formula  case  method  remark  shortest bond length Si-Co [Å]  longest bond length Si-Co [Å]  shortest bond length Si-Si [Å]  longest bond length Si-Si [Å]  bond length Si-S (to the adsorbate) [Å]
uncovered (111) face of CoSi2 with a terminal silicon–cobalt–silicon trilayer  surface Si atom (bonded to 3 Co and 3 Si, and to S of the adsorbate; level with the adsorbate-free surface's top heavy atom) beside reacted H2S (split into SH (on Co and Si) and H (on Co)), coverage 0.91 per nm²  r2SCAN+rVV10  other products may be lower  2.22  2.32  2.58  2.59  2.21